{"formula": "Cu2O", "sg": "Pn-3m, #224", "case": "N substitutional on O adjacent to a Cl substitutional on O, charge 0, Cs symmetry", "xc": "RPBE at r²SCAN's lattice", "remark": "the structure may be metastable in r2SCAN", "mean separation of the defect's nitrogen atom from 4 neighbouring copper atoms [Å]": 1.846}